Computed values

Q: What does PBEsol give for AlSc2Si2 [Immm, no. 71] (wavelength: 633, thickness: 10)?
A: The chroma C* is 2, the solar absorptance of a flat surface is 46 %, the T_vis (daylight, 10 nm thick film) is 23 %, the width of the photon-energy range with indefinite permittivity is 0.00 eV, the reflectance difference between polarizations at 633 nm is 7 points and the average C_abs/V of a small sphere in water (λ = 400–700 nm) is 12.9 μm² per μm³.

Q: What does r2SCAN give for Pt2ZnIn2Sn [P-4m2] (wavelength: 633, thickness: 10)?
A: The chroma C* is 28, the solar absorptance of a flat surface is 25 %, the T_vis (daylight, 10 nm thick film) is 49 %, the width of the photon-energy range with indefinite permittivity is 0.00 eV and the reflectance difference between polarizations at 633 nm is 4 points.

Q: What does PBE give for Al2Pt2Th [I4/mmm, no. 139] (wavelength: 633, thickness: 10)?
A: The chroma C* is 8, the solar absorptance of a flat surface is 38 %, the T_vis (daylight, 10 nm thick film) is 36 %, the width of the photon-energy range with indefinite permittivity is 0.00 eV and the reflectance difference between polarizations at 633 nm is 3 points.

Q: What does PBE give for PdRu2Zr3 [Cmmm, no. 65] (wavelength: 633, thickness: 10)?
A: The chroma C* is 3, the solar absorptance of a flat surface is 41 %, the T_vis (daylight, 10 nm thick film) is 26 %, the width of the photon-energy range with indefinite permittivity is 0.00 eV, the reflectance difference between polarizations at 633 nm is 4 points and the average C_abs/V of a small sphere in water (λ = 400–700 nm) is 12.5 μm² per μm³.